Simulation summary

HSE predicts that AlSnO3 (P-31m, No. 162) has a calculated Eg^dir of 3.47 eV and a calculated Eg (with SOC) of 3.47 eV.